Simulation summary

harmonic transition-state theory on r²SCAN+rVV10//rev-vdW-DF2 run on elementary step BHBr* + * → BBr* + H* on Mo(110) (remark: the same calculation in rev-vdW-DF2 missed its lab check on barriers) finished: base-10 logarithm of the forward reaction rate constant in s⁻¹ at 200 °C = 10.2, base-10 logarithm of the forward reaction rate constant in s⁻¹ at 300 °C = 10.7, base-10 logarithm of the forward reaction rate constant in s⁻¹ at 400 °C = 11.0, log10 of the site-normalized backward rate constant in s⁻¹ at unit coverages, 300 °C = 9.4
harmonic transition-state theory on r²SCAN+rVV10//rev-vdW-DF2 run on reaction cyclo[C(CH3)CH2CH2CHCH]* → MeCpH* + H* on Ru(0001), MeCpH: 1-methylcyclopentadiene (remark: the same calculation in rev-vdW-DF2 missed its lab check on barriers) finished: base-10 logarithm of the forward reaction rate constant in s⁻¹ at 200 °C = 10.2, base-10 logarithm of the forward reaction rate constant in s⁻¹ at 300 °C = 10.8, base-10 logarithm of the forward reaction rate constant in s⁻¹ at 400 °C = 11.2, log10 of the site-normalized backward rate constant in s⁻¹ at unit coverages, 300 °C = 5.3